Simulation summary

Task: estimate the ωB97M-V//ωB97X-D3(BJ) result for gaseous Cu(acac)(N2) (name: (acetylacetonato)(dinitrogen)copper) (remark: the ion is at best metastable).
Answer: N 2p share of the extra electron's orbital in the relaxed anion 83 %, Cu 4s share of the extra electron's orbital in the relaxed anion 5 %, share of the extra electron's orbital in the relaxed anion that lies outside the free atoms' occupied shells 10 % and root-mean-square radius of the extra electron's orbital in the relaxed anion 1.7 Å

Task: estimate the B3LYP-D4/C-PCM result for the second transition state in the aqueous cleavage of the Si-C bond of SiF3-CH3 (a cluster model of a low-k organosilicate) by HF2⁻ (1 further explicit water, etchant at 1 mol/L, associative path; at this point: Si-F forms, Si-C breaks and 2 H transfers).
Answer: Si-C distance (bond to the leaving group) 2.153 Å, magnitude of the imaginary frequency 1153 cm-1, Si-F distance (forming bond) 1.738 Å and angle between the forming bond and the bond to the leaving group 93 degrees

Task: estimate the r²SCAN result for interstitial F at the coincidence interface of Si-terminated NiSi2(111) with Ti-terminated TiN(111) (one solute atom per 0.88 nm², matched at 7:12 surface cells, rotated by 10.9°, TiN strained by -2.8% and -2.8%) (remark: not checked against measurements; an idealized interface, with no sites tried inside the TiN; the conductor would break within itself first).
Answer: free-surface segregation energy from an interstitial site in bulk NiSi2 (negative if bound) (solute on the TiN fracture surface) -5.11 eV

Task: estimate the r²SCAN-D4/SMD//B3LYP-D4 result for Si–N bond cleavage in Si(NH$_2$)$_2$F-NHSiH$_3$ (a silicon nitride cluster model) by HF$_2$⁻ with NH$_4$⁺ in aqueous solution (3 further explicit waters, etchant at 1 mol/L, its parts already together, associative path) (remark: this method missed its lab check).
Answer: Gibbs energy of the reactant complex relative to the separated reactants (25 °C) 16.4 kJ/mol, Gibbs energy of the first transition state relative to the separated reactants (Si-F forms, 25 °C) 29.3 kJ/mol, Gibbs energy of the first intermediate relative to the separated reactants (adduct, 25 °C) -32.9 kJ/mol, Gibbs energy of the second transition state relative to the separated reactants (H transfer, 25 °C) -24.4 kJ/mol, Gibbs energy of the second intermediate relative to the separated reactants (adduct, 25 °C) -27.9 kJ/mol and Gibbs energy of the third transition state relative to the separated reactants (Si-F forms, 25 °C) -17.2 kJ/mol